Computed values

According to DFT (PBE), a sheet of TiSnSe4 (+2.4% biaxial strain in its plane) (remark: doubtful) has a density of electronic states g(E) within roughly 0.2 eV on either side of the Fermi level of 0.247 states/eV per atom.

According to revPBE, trigonal O₂SnZn in No. 156 (at 10 GPa) has a volume per atom of 14.1 Å^3/atom.

According to DFT (PBE), a sheet of ordered Ta₀.₅Nb₀.₅SSe (+2% uniaxial strain along the shortest lattice vector) has an electron work function of 4.97 eV.

At the DFT (PBEsol) level, tetragonal CoO₂SeSr in No. 123 (remark: doubtful: it includes the strain energy of another functional's geometry) shows an E_f of -1.04 eV/atom.

According to DFT-LDA, orthorhombic Ag₅Au₃Sb₄ in No. 25 has a calculated bandgap of 0.00 eV.

At the SevenNet-0 (machine-learned potential) level, WZr3Si2Ge2 in Pm (remark: without LO-TO splitting) shows a top zone-centre optical mode of 347 cm-1.

At the AM05 level, In2GaAlAs4 in P-42m shows a θ_D from the mean sound velocity of 288.9 K.

According to DFT-LDA, orthorhombic Mo₃S₈V in No. 44 (uniaxial [001] strain of +0.5%) has a volume per atom of 16.6 Å^3/atom.

According to DFT (r2SCAN), a sheet of InSe (both in-plane lattice constants changed by +1%) has a VBM depth below vacuum of 5.67 eV.

According to PET-OMat-S (machine-learned potential), orthorhombic Al₂As₂InN in No. 44 has a lowest optical phonon frequency at Γ (imaginary shown as negative) of 64.34 cm-1.

According to TPSS, cubic SrZrO3 in Pm-3m (+1% biaxial strain in the (111) plane) has a calculated E_g (direct) of 3.646 eV.

At the DFT-LDA level, cubic perovskite AlLaO₃ (at 12 GPa) shows a unit cell dimension a of 3.685 Å, a D_calc of 7.100 g/cm3, an avg. NN distance r_NN of 1.995 Å, a shortest bond length from La to its first coordination sphere of 2.605 Å, a distance from La to its farthest first-shell neighbor of 2.605 Å and a (V − V_0)/V_0 of -4.720 %. As measured, AlLaO3 (cubic, Pm-3m) at ambient pressure has a = 3.792 Å (cubic cell). As measured, AlLaO3 (pseudocubic perovskite, R-3c) at ambient pressure has a density of 6.51 g/cm³ (single crystal, 298 K).